r²SCAN run on (111)-oriented LiLaLuBiO6 surface (space group No. 4) finished: surface energy = 1.00 J/m²
r²SCAN run on Ni2Pd5 (space group I4/mmm) finished: largest atomic moment = 0.91 μB, magnetisation = 0.39 T, size of the spin polarisation at Fermi level = 64 %, lead of parallel spins over the best other order = 11 meV per magnetic atom
r2SCAN+rVV10 run on BiS2 (space group No. 11) finished: exfoliation energy = 32.6 meV/Å², exfoliation energy without the dispersion term = 16.8 meV/Å²
r²SCAN run on (01-16)-oriented Sc2Hf3Ir3Cu2Sn2Sb3 surface (space group No. 156) finished: surface energy = 1.60 J/m²
r2SCAN+rVV10 run on (101)-oriented Ba5Bi2O2 surface (space group No. 123) finished: surface energy = 0.60 J/m²
r²SCAN run on Nb9O21(AsO4) (space group No. 82) finished: volume = 13.5 Å³ per atom
r2SCAN+rVV10 run on Hf2O3Te (space group No. 14) finished: density = 9.46 g/cm³, energy above competing phases = 61 meV/atom, cohesive energy = 7.15 eV/atom
r²SCAN run on Ag2HgGeSe2S2 (space group No. 4), ISPIN = 1 finished: volume = 24.8 Å³ per atom
r²SCAN run on Ca3MgZrO6 (space group No. 167) finished: volume = 13.1 Å³ per atom
r2SCAN+U run on (0001)-oriented Ca7BeMn8Te8O48 surface (space group No. 143) (remark: may be polar) finished: surface energy = 1.08 J/m²
r²SCAN run on W18O53(O2) (space group P-1) finished: electron mass in the lightest direction = 0.35 mₑ, electron mass in the heaviest direction = 29.93 mₑ, electrons' distance to the next band at their edge = 0.10 eV, electrons' least distance to the next band, among the states near their edge = 0.03 eV, distance from the electrons' edge to the other spin's = 0.00 eV, hole mass in the lightest direction = 3.18 mₑ
r2SCAN+rVV10 run on (103)-oriented ThRu2Si2 surface (space group No. 139) finished: work function = 4.05 eV
r²SCAN run on ordered NiSn0.5Ge0.5 (space group No. 59) finished: shear modulus = 40 GPa, Young's modulus = 110 GPa
r²SCAN run on LiAg3Te2 (space group No. 14) finished: calculated band gap = 0.31 eV
r²SCAN run on Zr4NiPd11 (space group No. 38) finished: bulk modulus = 187 GPa
r²SCAN run on (21-31)-oriented Sr3Ga3Ge2TaO14 surface (space group No. 150) finished: surface energy = 1.22 J/m²
r²SCAN run on (201)-oriented Sc5Zr2Ta3Os10 surface (space group No. 12) finished: work function = 4.41 eV
r²SCAN run on (41-50)-oriented GaN surface (space group No. 184) finished: surface energy = 1.11 J/m²
r²SCAN run on ZrTa2SnN (space group P4/nmm) finished: density = 11.64 g/cm³, energy above competing phases = 153 meV/atom, cohesive energy = 6.60 eV/atom, states at Fermi level = 0.35 per eV per atom
r²SCAN run on Hf2Zr7TlC8Sb (space group No. 160) finished: volume = 14.8 Å³ per atom
r²SCAN run on Sc2B3C (space group No. 191) finished: density = 3.93 g/cm³, energy above competing phases = -27 meV/atom, cohesive energy = 6.53 eV/atom, states at Fermi level = 0.23 per eV per atom
HSE06 run on Mg3PN (space group No. 62) finished: calculated band gap = 2.37 eV
r²SCAN run on KBa7Bi3Se3 (space group No. 146) finished: volume = 39.2 Å³ per atom
r²SCAN run on ordered Sn0.5Ge0.5Te0.5S0.5 (space group No. 160) finished: energy of formation = -0.20 eV per atom
r2SCAN+rVV10 run on orthorhombic LaBO3 finished: energy of formation = -3.39 eV per atom
r2SCAN+rVV10 run on CdSiP2 (space group No. 29) finished: energy of formation = -0.28 eV per atom [expt.: CdSiP2 (I-42d): formation enthalpy -108.8 kJ/mol]
r2SCAN+U+rVV10 run on TiO(NO3)2 (space group No. 144) finished: volume = 10.3 Å³ per atom
r2SCANh run on La16Ir15AsO48 (space group No. 1) finished: volume = 12.7 Å³ per atom
r²SCAN run on (210)-oriented MnP-type RhSb surface finished: surface energy = 0.98 J/m²
r²SCAN run on (010)-oriented LaNiPb3 surface (space group No. 65), ISPIN = 1 finished: surface energy = 0.61 J/m²
r²SCAN run on Rh2MnSb (space group I4/mmm) finished: bulk modulus = 183 GPa
r²SCAN run on ScZrFe4 (space group F-43m), (100) surface finished: work function = 3.52 eV